- TiCo [Cmcm, #63]: optB88-vdW density of states within about 0.4 eV of the Fermi energy 0.758 states/eV per atom